| Formula | Symmetry | System | Theory | Remark | Highest optical phonon frequency at Γ [cm⁻¹] |
|---|---|---|---|---|---|
| Cu2SnCl6 | R3 | +3% biaxial strain in the (0001) plane, other dimensions held | rVV10 | without LO-TO splitting | 255 |